First-principles data

At the DFT-PBEsol level, the neutral Fe vacancy (V_{Fe}) in CsFe2S3 in C2/m (supercell size: 24 atoms) shows a mean outward shift of the defect site's first shell of neighbours of -0.036 Å and a largest shift of a host atom of 0.109 Å.

At the DFT-r2SCAN level, the neutral C vacancy (V_{C}) in Hf2GaC in R-3m (supercell size: 28 atoms) shows a mean outward shift of the defect site's first shell of neighbours of 0.066 Å and a largest shift of a host atom of 0.066 Å.

According to DFT-r2SCAN, the neutral Mn vacancy (V_{Mn}) (next to 4 Nb and 4 Ti) in Ti2NbMn3 in P4/mmm (supercell size: 24 atoms) (remark: doubtful) has a mean outward shift of the defect site's first shell of neighbours of -0.044 Å and a largest shift of a host atom of 0.065 Å.

According to DFT-r2SCAN, the neutral Co vacancy (V_{Co}) (site 2 of 2) in Co3In2O8 in C2/m (supercell size: 26 atoms) has a mean outward shift of the defect site's first shell of neighbours of 0.188 Å and a largest shift of a host atom of 0.234 Å.

According to DFT-r2SCAN, the neutral Ba vacancy (V_{Ba}) in Ba3AlN3 in P6_3/m (supercell size: 42 atoms) has a mean outward shift of the defect site's first shell of neighbours of 0.214 Å and a largest shift of a host atom of 0.333 Å.

At the r2SCAN+rVV10 level, a neutral S vacancy (site 4 of 6) in Mo2SnS6 in P3m1 (36-atom cell) shows a mean outward shift of the defect site's first shell of neighbours of -0.001 Å and a largest shift of a host atom of 0.108 Å.

At the DFT-PBEsol level, the neutral vanadium vacancy (Vac_{V}) (site 2 of 2) in Cs2NaVF6 in R-3m (supercell size: 40 atoms) shows a mean outward shift of the defect site's first shell of neighbours of 0.517 Å and a largest shift of a host atom of 1.223 Å.

According to r2SCAN+rVV10, the neutral S vacancy (V_{S}) (site 2 of 3) in TaMoS3Te in Imm2 (supercell size: 24 atoms) has a mean outward shift of the defect site's first shell of neighbours of -0.008 Å and a largest shift of a host atom of 0.126 Å.

At the DFT-r2SCAN level, a neutral In vacancy (site 1 of 2) in Mg7In4Sn in P-3m1 (48-atom cell) shows a mean outward shift of the defect site's first shell of neighbours of -0.019 Å and a largest shift of a host atom of 0.053 Å.

According to DFT-r2SCAN, a neutral Nb vacancy in TiNbC in R-3m (24-atom cell) has a mean outward shift of the defect site's first shell of neighbours of 0.043 Å and a largest shift of a host atom of 0.118 Å.

At the DFT-r2SCAN level, the neutral Mg vacancy (V_{Mg}) in Mg2Pt5Au in Pbam (supercell size: 32 atoms) shows a mean outward shift of the defect site's first shell of neighbours of -0.037 Å and a largest shift of a host atom of 0.097 Å.

At the DFT-r2SCAN level, the neutral As vacancy (V_{As}) in In3AsS2 in Immm (supercell size: 30 atoms) shows a mean outward shift of the defect site's first shell of neighbours of -0.238 Å and a largest shift of a host atom of 0.604 Å.

According to DFT-r2SCAN, neutral Al on the Ga site (Al_{Ga}) (9-fold site) in ordered Sc2Ga2.5Al0.5 in P4/m (supercell size: 30 atoms) has a mean outward shift of the defect site's first shell of neighbours of 0.013 Å and a largest shift of a host atom of 0.028 Å.

According to DFT-r2SCAN, the neutral Zn vacancy (V_{Zn}) (next to 1 Se and 3 Te) in Zn5SSe2Te2 in Cm (supercell size: 30 atoms) has a mean outward shift of the defect site's first shell of neighbours of -0.190 Å and a largest shift of a host atom of 0.216 Å.

At the DFT-r2SCAN level, a neutral Cu-on-P antisite (7-fold site) in Ca3Mg2Cu2P4 in P-3m1 (33-atom cell) shows a mean outward shift of the defect site's first shell of neighbours of 0.070 Å and a largest shift of a host atom of 0.554 Å.

At the DFT-r2SCAN level, neutral Ca on the Mg site (Ca_{Mg}) (site 3 of 3) in CaMg5Sc4 in P4/mmm (supercell size: 40 atoms) shows a mean outward shift of the defect site's first shell of neighbours of 0.084 Å and a largest shift of a host atom of 0.164 Å.